1. HfO2 (Pca21), In on Hf's site, in its lowest form at each charge: DFT (r2SCAN) (remark: not checked against measurements) lowest eigenvalue of the elastic dipole tensor in charge state -1, with the Fermi level at the VBM (positive for lattice expansion) 3.1 eV, intermediate principal double-force moment of the defect (elastic dipole, positive = expansive), charge -1, Fermi level at the top of the valence band 6.6 eV, P_1 in the -1 charge state for E_F = E_v (elastic dipole principal values ordered P_1 ≥ P_2 ≥ P_3, positive for dilatation of the crystal) 6.6 eV
2. a-In–Ga–Zn–O with cation ratio In:Ga:Zn = 1:4:1, O atom (bonded to 1 In and 1 Ga at 1.80 to 2.03 Å), pristine structure from quench run 2: LAK on r2SCAN geometries (remark: such values missed their lab check; a learned potential made the glass) electric quadrupole coupling constant C_Q of the O-17 nucleus 4.68 MHz
3. α-quartz SiO2 (P3221), Al on Si's site next to N on O's site, charge +1, spin 1/2, about C1 symmetry: DD-PBE0 on HSE06 geometries total spin population on the Al atoms 0.00 electrons, total spin population on the N atoms 0.70 electrons, total spin population on the O atoms 0.29 electrons, total spin population on the Si atoms 0.01 electrons
4. unsupported 6-cation-layer (100) slab cleaved from ferroelectric o-Hf0.5Zr0.5O2 (Pca21), polar axis [001], Hf planes alternating with Zr planes, O → 2 F substitution at a coverage of 2 per 26 Å² on each surface: HSE06 on r2SCAN+rVV10 geometries (remark: not checked against measurements; the k-mesh can miss a band edge) bulk-based EA of the positively polarized surface 4.60 eV, E_ea relative to the bulk conduction-band edge (negatively polarised face) 4.73 eV
5. an O vacancy in amorphous In-Zn oxide (In:Zn = 1:5), mean over sites: hybrid DFT (HSE06) (remark: a learned potential made the glass; probably too shallow; leaves out levels buried in the valence band, so may be too shallow; some of its traps are shallow in r2SCAN, and may ionise in a larger cell) E_d − E_C (filled KS defect level), q = 0 -0.91 eV
6. thermal ALD of MoSi2 on Si-terminated tetragonal MoSi2(112) using Mo(CO)6 and then SiH2I2, doses: 10 Pa for 2 s then 100 Pa for 10 s, with 5 s purges: a mean-field microkinetic model on optB88-vdW//rev-vdW-DF2 (worse than guessing on published processes) (remark: this model missed its lab check; the model has no sink for the precursor's carbon, so any that stays limits growth; saturation is unsure, as dense layers rebuild the surface; no growth of MoSi2, with solid SiC favoured; that may be false, as this functional puts deposition too far uphill; not yet steady) net Mo atom uptake per ALD cycle at 200 °C 0.00 atoms/nm², net Si atom uptake per ALD cycle at 200 °C 0.00 atoms/nm²
7. clean Si(100)-p(2×2) with buckled dimers, gain peak (mostly the antisymmetric deformation of CH3 bonded to N; the 3rd highest in wavenumber of 3 such) in the infrared difference spectrum (after less before, reacting groups only, field normal to the surface, 20 cm-1 line width) of the step Hf(NEtMe)4 → Hf(NEtMe)3* + NEtMe*, cell area 1.2 nm²: r2SCAN+rVV10 (remark: the product may have lower forms) harmonic frequency ω 1426 1/cm
8. SiCl2SiCl3(ads) → SiCl3(ads) + SiCl2(ads) on TaSi2(10-12) with Si termination: optB88-vdW//rev-vdW-DF2 (remark: not checked against measurements) reaction energy with each species adsorbed separately -0.27 eV
9. aqueous species N2H4, singlet; ligand, in any protonation state: hydrazine: ωB97M-V/SMD//B3LYP-D4 with no outer waters minimum donor-atom IAO partial charge -0.59 e, IAO charge on the most positive H 0.305 e
10. gaseous SiF3(NH3), name: amminetrifluorosilicon: ωB97M-V//ωB97X-D3(BJ) energy change on structural relaxation of the cation after vertical ionization -2.75 eV, energy change of the anion on relaxation from the neutral geometry (anion consists of weakly bound fragments) -1.56 eV
11. the gas-phase reaction ScCp2(OtBu) → ScCp2 + OtBu: CCSD(T)//PBE0-D3(BJ) (remark: not checked against measurements) reaction enthalpy for bond cleavage at 298 K 469.6 kJ/mol
12. perovskite SrZrO3, (001) film at -1% biaxial strain, space group P21/m, pseudocubic axes a ≤ b: DFT (PBEsol) (remark: not checked against measurements) cell length a 4.049 Å, cell length b 4.049 Å, lattice parameter c 4.121 Å, formula unit volume V_fu 67.55 Å^3, average cation–anion–cation bond angle between linked octahedra 154.6 °, largest absolute difference between a cell angle and 90° 0.5 °
13. isolated Si⁰–Ba⁰ atom pair, state: lowest found, energy reference: free atoms: scalar-relativistic PBE0 (remark: not checked against measurements) V(r = 0.25 Å) 8174.8 eV, V(r = 0.3 Å) 5444.1 eV, V(r = 0.35 Å) 3714.9 eV, V(r = 0.4 Å) 2597.9 eV, V(r = 0.45 Å) 1880.9 eV, V(r = 0.5 Å) 1407.4 eV
14. adsorbate-free W(110), C atom (in C8H23N4Ti; bonded to 3 H and N; one of 6 alike) of reacted Ti(NMe2)4 (split into C8H23N4Ti (on W) and H (on W)), coverage = 0.88/nm2: r2SCAN on r2SCAN+rVV10 geometries (remark: other products may be lower; the hole is probably overscreened in this small cell; a charge-transfer final state, so the main line may lie higher) Bader charge on core-ionised C, counting the hole's positive charge -0.77 e, adsorbate's uptake of Bader electrons in response to core ionisation (overstates the charge transfer) 0.80
15. InGaZnO4 in the amorphous state, O atom (neighbours Ga at 1.79 Å (which has 4 O), Ga at 1.80 Å (4 O); 2.88 Å from the defect) at an O vacancy holding one H (charge -1; as H on metal; the missing O was bonded to 1 In, 1 Ga and 1 Zn; nearest metals Zn at 2.0 Å, In at 2.1 Å, Ga at 2.2 Å, Ga at 2.6 Å and Ga at 2.9 Å): DFT (r2SCAN) (remark: not checked against measurements; a learned potential made the glass; it may ionize in a larger cell; metals trap two of the electrons, and in HSE06 such forms are almost never as stable as charge +1; without the cell's charged background, about 0.2 eV higher per unit of positive charge; with the core hole its sign may differ) initial-state chemical shift of the O 1s binding energy from its mean in the defect-free film -0.58 eV, initial-state oxygen 1s core-electron binding energy minus that of the same atom without the defect -0.64 eV
16. N_O defect in a-In-Ga-Zn-O with a cation ratio of In:Ga:Zn = 2:2:1, O site originally coordinated by two Ga at 1.82 and 1.86 Å and one Zn at 1.95 Å: DFT (r2SCAN) (remark: a learned potential made the glass; not checked against measurements, and a related check on crystals missed; the RPA puts such levels lower in energy; one site in one model) E_c − ε(+/-) 0.37 eV